Calculated properties

amorphous InGaO_x (In/Ga = 3/1), O atom (bonded to 4 In; 3.86 Å from the defect) at interstitial H (charge -1; as a hydroxyl; nearest metals In at 2.5 Å, In at 2.5 Å, In at 2.6 Å, In at 2.8 Å and In at 3.2 Å) by r2SCAN (remark: not checked against measurements; a learned potential made the glass; metals trap two of the electrons, and in HSE06 such forms are almost never as stable as charge +1; includes a lasting rearrangement of the glass; without the cell's charged background, about 0.2 eV higher per unit of positive charge; with the core hole its sign may differ) => ΔEB(O 1s, initial state) with respect to the pristine-film O average 0.37 eV, change in the atom's initial-state O 1s binding energy on introducing the defect 0.71 eV
interstitial O near the interface of Al2SiO5 on GaN(0001), 0.4 Å into the amorphous Al2SiO5 from interface 2, the N face, (000-1), of GaN against Al2SiO5, bonded to 1 H + 1 N at charge 0, bonded to 2 Al at charge -2, Fermi level at the VBM of GaN, against O2 molecules by r2SCAN (remark: one site in one model; includes a wider rearrangement of the stack; the defect moves or rebonds away from this site; not checked against measurements) => defect formation energy E_f for q = -1 0.19 eV
clean Mo(110) surface after addition of 28.6 H/nm², recoil ejection of H from the surface, outermost H coordinated to 1 Mo of the surface, kicked straight out along the normal, lateral cell area 0.84 nm², 0 K by r2SCAN => pre-kick H-Mo surface-attachment bond length 1.69 Å, Bader charge on the kicked H atom before the kick -0.18 e, mean Bader charge on the bonded Mo neighbors before the kick 0.96 e
dititanium nitride (space group P4₂/mnm), point defect Sc_Ti, chemical potentials bounded by the elemental phases or spontaneous vacancy formation, competing compounds not considered by PBEsol on r²SCAN geometries (remark: not checked against measurements) => solution energy of Sc under Ti-rich conditions, relative to bulk Sc 0.50 eV, solution energy of Sc under N-rich conditions, relative to bulk Sc -1.71 eV
hexagonal La2O3 (space group P-3m1), Zr on La's site next to a vacancy of O, charge +2, spin 1/2, on the O site with 4 La at a mean 2.39 Å, about C3v symmetry, nucleus: La with 7 O at 2.37 to 2.72 Å, 3.92 Å from the atom with the most spin, mean of 3 alike by PBEsol on HSE06 geometries (remark: hardly checked against measurements for such a metal; the orbital term is left out, and may be large; the isotropic part lacks core polarization) => isotropic hyperfine constant a_iso of ¹³⁹La 27.4 MHz, anisotropic ¹³⁹La hyperfine coupling constant b (A∥ = a + 2b) 0.29 MHz
NH₂* on p-cymene-precovered Ru(10-15) (0.6 cymene/nm²), 1.69 nm² cell, cymene: p-cymene by optB88-vdW//rev-vdW-DF2 (remark: the same calculation in rev-vdW-DF2 missed its lab check on clean surfaces; the search may have missed a lower arrangement of the layer) => E_f (vs. NH₃(g), H₂(g)) -1.25 eV
C on Si's site near the interface of nitrided SiO2 on the polar faces of 4H-SiC, 3.2 Å into the 4H-SiC from interface 1, the Si face, (0001), of 4H-SiC against nitrided SiO2, at a site bonded to 4 C by r2SCAN (remark: one site in one model; the same calculation in HSE06 missed its lab check) => effective electron correlation energy, U_eff, of the defect in charge state 0 1.80 eV
O_i in the interfacial region of Si₂N₂O on Si(001), 0.3 Å from interface 2 into the Si, q = 0: bonded to 2 Si, q = -2: bonded to 2 Si by r2SCAN (remark: one site in one model; its rebonding leaves an atom further out short of a bond; the defect moves or rebonds away from this site; the same calculation in HSE06 missed its lab check) => effective electron correlation energy, U_eff, of the defect in charge state -1 -1.90 eV
amorphous indium gallium zinc oxide with an atomic ratio of In:Ga:Zn = 3:2:1, O atom (neighbours Ga at 1.79 Å (which has 4 O), Zn at 2.01 Å (5 O), In at 2.06 Å (5 O)), defect-free, melt-quenched sample 6, broadened by 1 eV, energy scale aligned to the experimental peak of ZnO by LAK with a full core hole on r²SCAN geometries (remark: such values missed their lab check; a learned potential made the glass) => leading-edge position of the O K-edge XAS at σ_abs = 0.25 Mb 531.90 eV, O K-edge absorption centroid position in the 528–548 eV window 538.57 eV, energy of the 1st of 4 peaks in the oxygen K-edge X-ray absorption spectrum 533.9 eV, energy of the 2nd of 4 peaks in the O K-edge XANES 537.1 eV, O K-edge XANES peak position (peak 3 of 4) 540.2 eV, O K-edge XANES peak energy (peak 4 of 4) 546.1 eV
the second transition state in the aqueous cleavage of the Si-O bond of SiF-O at a bridgehead of the cage Si(OSiH2O)3SiH (a cluster model of SiO2) by H3PO4, 3 further explicit waters, etchant at 1 mol/L, associative path; at this point: Si-O breaks and H transfer by ωB97M-V/SMD//B3LYP-D4 => Si-O Wiberg bond order (bond to the leaving group) 0.41, charge of the central Si in Knizia's intrinsic atomic orbital scheme 1.92 e, IAO charge q(O) of the leaving atom -0.92 e
reaction Hf(CH3O)(MeCp)2(CH3)* + H* → Hf(CH3O)(MeCp)2* + CH4* on Si-terminated HfSi(210) (axes b < c < a) by rev-vdW-DF2 => stretched Hf-C bond length in the TS geometry (bond breaking) 2.46 Å, C-H bond length in the transition state (forming bond) 1.43 Å, transition-state imaginary-mode wavenumber with immobile slab atoms, sign dropped 1181 1/cm, net adsorbate charge at the transition state from Bader analysis -0.12 e, ZPE correction to the forward barrier -0.08 eV
diamond cubic elemental silicon (space group Fd-3m), S_Si-Pt_Si associate, charge -1, spin 1/2, about Cs symmetry, nucleus: Si with 4 Si at 2.36 to 2.39 Å, 4.03 Å from the atom with the most spin, mean of 2 alike by HSE06 (remark: this charge is never the stable one; rough, as it's sensitive to the k-mesh; the isotropic part lacks core polarization) => ²⁹Si isotropic hyperfine coupling constant -14.6 MHz, ²⁹Si dipolar hyperfine coupling T (A∥ = a_iso + 2T) -2.17 MHz
first transition state in the aqueous cleavage of the Si-Si bond of SiH2-SiH2 in the ring SiH2(SiH2)5 (a cluster model of amorphous silicon) by HF2⁻, 3 further explicit waters, etchant at 1 mol/L, associative path; at this point: Si-F forms and 2 H transfers by ωB97M-V/SMD//B3LYP-D4 => WBI of the Si–Si bond to the leaving group 0.88, charge of the central Si in Knizia's intrinsic atomic orbital scheme 0.42 e, IAO charge q(Si) of the leaving atom 0.11 e, Wiberg index for the partially formed Si-F bond 0.17
amorphous InZnO_x (In/Zn = 2/1), O atom (bonded to 1 In and 3 Zn; 3.83 Å from the defect) at interstitial H (charge +1; as a hydroxyl; nearest metals Zn at 2.4 Å, In at 2.5 Å, Zn at 2.5 Å, In at 2.9 Å and Zn at 3.1 Å) by LAK on r²SCAN geometries (remark: such values missed their lab check; a learned potential made the glass) => electric quadrupole coupling constant C_Q of the O-17 nucleus 2.01 MHz
InGaZnO₄ (amorphous, quench rate = 270 K/ps), O atom (bonded to 1 In and 2 Ga; 3.33 Å from the defect) at an O vacancy with one H 4.6 Å away (charge +1; as H on metal; the missing O was bonded to 1 In and 3 Zn; the metals nearest to the vacant site are Zn at 1.9 Å, Zn at 2.3 Å, In at 2.6 Å, Zn at 2.9 Å and Ga at 3.2 Å) by r2SCAN (remark: not checked against measurements; a learned potential made the glass; includes a lasting rearrangement of the glass; without the cell's charged background, about 0.2 eV higher per unit of positive charge; with the core hole its sign may differ) => ΔEB(O 1s, initial state) with respect to the pristine-film O average -0.55 eV, change in the atom's initial-state O 1s binding energy on introducing the defect -0.34 eV
m-hafnium(IV) oxide, N_O-In_Hf associate, charge +1, spin 1/2, on the O site with 3 Hf at a mean 2.08 Å, about C1 symmetry, nucleus: In with 6 O at 2.09 to 2.31 Å, part of the defect, 3.1 Å from the atom with the most spin by PBEsol on HSE06 geometries => quadrupolar coupling constant CQ of ¹¹⁵In 180 MHz, ∫(ρ↑ − ρ↓) dV over the atom's Voronoi cell 0.000 electrons
alpha-quartz silicon(IV) oxide, Liᵢ-C_O associate, net magnetization 1 μB (q = +2), 2 μB (q = +1), metastable geometry for q = +1 by HISS + one-dimensional multiphonon theory with HSE06 coupling (remark: one charge is never the lowest (negative U); the pair isn't bound at some charges; one vibration describes it poorly; from an extrapolated curve; near or past the s-wave limit, so it only shows fast capture; such values missed their lab check badly, and real capture can be far faster) => direct non-radiative multiphonon capture cross-section for electrons at 300 K, defect initially in charge state +2 1.8e-13 cm²
RuCp2 adsorbed on fluorinated α-Al2O3(1-102), with 8.2 terminal F and 8.2 bridging F per nm², coverage 0.82 per nm², intact by r²SCAN+rVV10 (remark: the clean slab may have lower forms; the surface is metastable, as it has a lower form; a bond of the surface opens) => slab deformation energy 3.15 eV, energy cost of distorting the adsorbate from its free geometry to its adsorbed geometry 0.47 eV, adsorbate-surface interaction energy E_int at the adsorbed geometry -5.99 eV, nonlocal correlation contribution to the adsorption energy (dispersion) -0.54 eV
La₂Si₂O₇ in non-crystalline form, reaction Si-O + HBr → Si-Br + H-O of one molecule with one Si-O bond, 2-bond average, typical sites by rev-vdW-DF2 on r²SCAN+rVV10 geometries (remark: the same calculation in r2SCAN+rVV10 missed its lab check on reaction energies; a learned potential made the glass; the search is unsure in glasses with a metal; many such bonds gave no path) => product-state energy with the free molecule plus empty glass as the zero of energy (negative = more stable) 0.97 eV
AgInP₂Se₆ monolayer isostructural with monolayer CuInP₂S₆, polar-start relaxation, P pointing down by r²SCAN+rVV10 (remark: not checked against measurements; it has no polar well) => valence band edge Ev(K) relative to the vacuum above the top surface -5.603 eV, EC(Γ) − E_vac,top -4.293 eV
aqueous GaCl₂(H₂O)-OGa(OH)₂(H₂O) + H₂O₂ reaction (Ga–O cleaved, etchant O–O bond preserved, Ga₂O₃ cluster model), extra explicit waters: 3, etchant: 1 M, path: new group binds to the metal first by ωB97M-V/SMD//B3LYP-D4 (remark: this method missed its lab check; includes the metal's uptake of water; the metal may hold too few waters; forms with a further bridge, which can be much lower, were left out) => reactant complex (RC) electronic energy relative to infinitely separated reactants -76.1 kJ mol⁻¹, ΔEel(separated reactants → TS1, Ga–O formation + H transfer) -55.1 kJ mol⁻¹, electronic energy of the intermediate (bond intact, new non-water ligand on the metal) relative to separated reactants -76.7 kJ mol⁻¹, electronic energy ΔE of the second TS (rupture of the Ga–O bond) measured from the separated reactants -57.0 kJ mol⁻¹, electronic energy change from the isolated reactants to the product complex -69.6 kJ mol⁻¹
In/P co-substituted anatase TiO₂ with 1 In and 1 P on the Ti sublattice per 16 f.u., minimum-energy configuration among those sampled, fully optimized, Pm symmetry, axes as in undistorted anatase, ordered a ≤ b by r²SCAN+rVV10 (remark: not checked against measurements; the cell is polar, so this may be a frozen ferroelectric's response; includes local shifts around the defects) => ionic polarization calculated from formal charges 9.2 μC cm⁻²
interstitial H near the interface of Al2O3 on cation-terminated In0.5Ga0.5As(001), 4.4 Å into the amorphous Al2O3 from interface 1, the upper cation-terminated (001) face of In0.5Ga0.5As against Al2O3, bonded to 1 O at charge +1, bonded to 1 Al at charge -1 by r2SCAN (remark: one site in one model; shallow levels aren't counted; its depth differs with its charge) => thermodynamically stable charge state for all Fermi levels in the In₀.₅Ga₀.₅As gap 1 e
single Ti adatom on β-Si3N4(10-10) with 4.5 NH2 and 4.5 NH per nm², before reaction with the surface by r²SCAN+rVV10 (remark: this method missed its lab check; may include a change of the surface itself) => single-atom adsorption strength relative to the gas-phase atom (higher = more strongly bound) 1.47 eV
am-Ga₂O₃, Ga atom (bonded to 4 O; 2.84 Å from the defect) at an O vacancy with one H 2.5 Å away (charge -1; as H on metal; the missing O was bonded to 3 Ga; the metals nearest to the vacant site are Ga at 1.1 Å, Ga at 1.6 Å, Ga at 2.5 Å, Ga at 3.1 Å and Ga at 3.4 Å) by LAK on r²SCAN geometries (remark: such values missed their lab check; a learned potential made the glass; metals trap two of the electrons) => quadrupole interaction constant C_Q of the ⁷¹Ga nucleus -19.7 MHz
one H atom filling a single Ta vacancy 3.3 Å beneath the Si-terminated (10-12) facet of TaSi₂, H at the side of the vacancy, vacancy formation included by RPBE on rescaled rev-vdW-DF2 geometries (remark: the same calculation in rev-vdW-DF2 missed its lab check on pure metals) => E_sub(H_Ta), references ½ H₂ gas and solid Ta 3.42 eV, E_seg (vs. equivalent site 4.2 Å deep, negative when this site is preferred) -0.59 eV
niobium(III) nitride (space group Fm-3m), constant hydrostatic P = 8 GPa, tension ∥ [111], other σij relaxed, σ and ε referenced to the state under P alone by PBEsol (remark: in r2SCAN the structure is unstable, or nearly so, even before it's strained) => true stress in tension at 1% strain 1.99 GPa, true stress in tension at 2.5% strain 5.23 GPa, true stress in tension at 5% strain 11.2 GPa, true stress in tension at 7.5% strain 16.3 GPa, true stress in tension at 10% strain 20.5 GPa, true stress in tension at 11.2% strain 21.2 GPa
ordered Hf₀.₅Zr₀.₅O₂ (space group Pc), W_Hf-Ga_Hf associate, polar orthorhombic phase, Hf and Zr in alternate (001) planes, charge -2, spin 3/2, about C1 symmetry, nucleus: Ga with 6 O at 1.93 to 2.19 Å, part of the defect, 3.52 Å from the atom with the most spin by r²SCAN on HSE06 geometries => ∫(ρ↑ − ρ↓) dV over the atom's Voronoi cell 0.007 electrons
La-doped polar orthorhombic ZrO₂ (Pca2₁) with La on 6.25% of cation sites and charge-compensating vacancies on 1.56% of O sites, ε = 0% (biaxial), (111) film, Zr₃₀La₂O₆₃ SQS supercell, uniform P reversal along the tetragonal-mediated path by LDA (remark: not checked against measurements) => activation barrier for ferroelectric switching 42.4 meV per formula unit, end-point energy difference of the switching path (final minus initial) at fixed dopant arrangement 36.4 meV per formula unit, Ps along c (ΔP/2) 46.4 μC cm⁻²
bare Rh(111), ordered monolayer of the sulfonic acid C8H18O3S (R-SO3H → RSO3* + ½ H2, R = octyl), 4.6 molecules per nm², 2 per cell by rev-vdW-DF2 (remark: not checked against measurements) => reaction energy per molecule relative to the uncoated surface and gas-phase molecules (negative = favorable) -1.72 eV, energy change per unit area on reaction of the gas with the uncoated surface (negative if energy is released) -7.9 eV/nm², substrate work function before coating 5.46 eV
pre-reaction complex of the gas-phase protolysis RhF₆ + (CH₃)₂NNH₂ → Rh(CH₃N(CH₃)NH)F₅ + HF, multiplicity = 4 by ωB97X-D3(BJ) => ΔS(298 K, 1 bar) relative to separated reactants -128.3 J/(mol K), sum of Hirshfeld atomic charges Σq over the fragment from reactant 1 -0.70 e, sum of atomic spin populations over the first reactant 2.01
bare anatase-phase TiO₂ (101) substrate, F atom (in F3Si; bonded to Si, and to Ti of the surface) of reacted SiF4 (split into F3Si (on O and Ti) and F (on Ti)), adsorbed at a surface density of 0.86 × 10¹⁴ per cm² by HSE06 ΔSCF on r²SCAN+rVV10 geometries (remark: its lab check passed, but had no case like this; other products may be lower) => EB(F 1s) (adsorbate-free surface E_vac = 0, calibrated to one experimental line) 692.77 eV